First-principles data

Task: estimate the r2SCAN on HSE06 geometries result for yttrium replacing hafnium neighboring fluorine replacing oxygen (Y_Hf–F_O) in monoclinic HfO2 (No. 14) (charge +1, spin 1/2, on the O site with 3 Hf at a mean 2.08 Å, about C1 symmetry, nucleus: O with 2 Hf at 2.13 to 2.15 Å and 1 Y at 2.40 Å, with the most spin).
Answer: e²qQ/h for ¹⁷O -10.8 MHz and net spin within the atom's Voronoi cell 0.616 electrons

Q: What does r2SCAN on HSE06 geometries give for a vacancy on the oxygen sublattice neighboring strontium replacing hafnium (V_O–Sr_Hf) in ordered Hf0.5Zr0.5O2 (No. 7) (polar orthorhombic phase, Hf and Zr in alternate (001) planes, charge +1, spin 1/2, on the O site with 2 Hf and 1 Zr at a mean 2.11 Å, about C1 symmetry, nucleus: O with 1 Hf at 2.11 Å, 2 Zr at 2.17 to 2.18 Å and 1 Sr at 2.72 Å, 2.67 Å from the atom with the most spin) (remark: this charge is never the stable one; the sign means little, as η is near 1)?
A: The e²qQ/h for ¹⁷O is -1.68 MHz.

Q: What does r2SCAN on HSE06 geometries give for mercury replacing aluminum (Hg_Al) in α-Al2O3 (charge +2, spin 1/2, about C1 symmetry, nucleus: O with 3 Al at 1.87 to 2.04 Å and 1 Hg at 2.18 Å, with the most spin)?
A: The e²qQ/h for ¹⁷O is -4.65 MHz and the net spin within the atom's Voronoi cell is 0.291 electrons.

Q: What does r2SCAN on HSE06 geometries give for B on Mg's site next to F on O's site in MgO (Fm-3m) (charge -1, spin 1/2, about Cs symmetry, nucleus: O with 5 Mg at 1.98 to 2.06 Å, 3.24 Å from the atom with the most spin)?
A: The e²qQ/h for ¹⁷O is 1.47 MHz and the net spin within the atom's Voronoi cell is 0.013 electrons.

Q: What does r2SCAN on HSE06 geometries give for sulfur replacing oxygen (S_O) in baddeleyite (ZrO2) (charge -1, spin 1/2, on the O site with 3 Zr at a mean 2.09 Å, about C1 symmetry, nucleus: O with 4 Zr at 2.15 to 2.28 Å, 3.82 Å from the atom with the most spin)?
A: The e²qQ/h for ¹⁷O is -0.44 MHz and the net spin within the atom's Voronoi cell is 0.020 electrons.

Q: What does PBEsol on HSE06 geometries give for Fe on Hf's site in HfSiO4 (I41/amd) (charge -2, spin 2, about D2d symmetry, nucleus: O with 1 Si at 1.60 Å, 1 Hf at 2.15 Å and 1 Fe at 2.16 Å, 2.16 Å from the atom with the most spin, mean of 4 alike) (remark: the sign means little, as η is near 1)?
A: The e²qQ/h for ¹⁷O is -2.47 MHz.

Task: estimate the r2SCAN on HSE06 geometries result for silicon replacing lanthanum neighboring germanium replacing lanthanum (Si_La–Ge_La) in hexagonal La2O3 (charge +1, spin 1/2, about C1 symmetry, nucleus: O with 5 La at 2.42 to 2.81 Å, 3.3 Å from the atom with the most spin, mean of 2 alike) (remark: this charge is never the stable one).
Answer: e²qQ/h for ¹⁷O 1.06 MHz and net spin within the atom's Voronoi cell 0.033 electrons

Task: estimate the r2SCAN on HSE06 geometries result for vanadium replacing titanium in anatase (TiO2) (charge 0, spin 1/2, about Cs symmetry, nucleus: O with 1 V at 1.87 Å and 2 Ti at 1.97 to 1.98 Å, 1.87 Å from the atom with the most spin).
Answer: e²qQ/h for ¹⁷O 0.68 MHz and net spin within the atom's Voronoi cell -0.007 electrons